Sr6S5Se (C2/m), biaxially strained by +2.25% in the (001) plane, cell otherwise fixed by DFT-HSE06 → calculated smallest direct gap 3.842 eV, mean in-plane stress, positive in tension 2.411 GPa
CuCl3 (C2/m), -1.2% uniaxial deformation along [001] by HSE06+D3(BJ) → calculated band gap 1.62 eV
PtPdTl (C2/m) by DFT-r2SCAN → lowest optical phonon at the zone centre (negative if imaginary) 61.73 cm⁻¹
BaPtO3 (Cmcm) by DFT-HSE06 → calculated band gap 2.48 eV